DFT results

the Ti-Ta-W compound TiTa2W5 in I4/mmm, tetragonal was studied in DFT (r2SCAN), where its C11 equals 370 GPa, its C12 equals 207 GPa, its C13 equals 199 GPa, its C33 equals 373 GPa, its C44 equals 67.7 GPa and its C66 equals 65.8 GPa.